Calculated properties

Within r2SCAN meta-GGA, nickel-site platinum in WNi$_3$ [No. 223] (4.17% Pt-doped) is found to have a cell length a of 4.573 Å, an avg. dopant–NN distance (14 neighbors) of 2.700 Å and a relative change in volume per atom of 1.596 %.

Within r2SCAN meta-GGA, ScPt$_2$Si [No. 63] is found to have a θ$_D$ from elastic constants of 338.8 K.

A neutral hydrogen interstitial in MgCu$_5$ [No. 155] (24-atom simulation cell, Mg-rich chemical potentials) was studied in HSE06 hybrid DFT (remark: doubtful: it includes the strain energy of another functional's geometry), where its defect formation energy equals 0.29 eV.

Within r²SCAN+SOC, a neutral rhodium vacancy in Hf$_3$Rh$_2$CuGaAl$_2$ [No. 8] (27-atom supercell, referenced to the pure elements) (remark: doubtful: it includes the strain energy of another functional's geometry) is found to have a defect formation energy of 2.87 eV.